Calculated properties

PBEsol gives trigonal Pt9GaSn2 [P-3m1, No. 164] an electronic density of states near the Fermi level (within about 0.4 eV) of 0.388 states/eV per atom and an enthalpy of mixing ΔH_mix from the Pm-3m end members Pt3Ga and Pt3Sn of -2.470 meV atom⁻¹.